Simulation summary

crystal  symmetry  system  functional  remark  result
HfSnS4  P-3m1, no. 164  at 2 GPa  GW (G0W0@LDA)  -  calculated direct band gap 2.436 eV
Ag3NiAl4  R3, no. 146  -  EAM (force field)  without LO-TO splitting  highest Γ-point phonon frequency 288 cm-1